Calculations on GaAlSe$_{3}$ (space group Cc) with PBEsol yield a harmonic average of the effective mass of holes over crystal directions of 0.401 m_0.

With PBEsol, we obtain for Ca$_{4}$Pd$_{2}$CuAgP$_{4}$ (space group Imm2) an atomic volume of 19 Å³ per atom.

Calculations on H substituting for O (2-fold site) in In2Ti2O7 (space group C2/m) (1 in 21) with HSE06 yield a theoretical width of the largest electronic gap close to E$_{F}$ of 3.753 eV, a theoretical gap between the highest occupied and lowest unoccupied levels of 0.581 eV, a net spin magnetic moment per cell of 1 Bohr magnetons and a maximum atom-resolved spin moment of 0.402 Bohr magnetons.

Calculations on Hf$_{5}$N$_{4}$ (100) (space group I4/m) (t$_{film}$ = 3.5 Å) with BLYP yield a DOS within ~0.2 eV of E$_{F}$ of 0.658 states/eV per atom.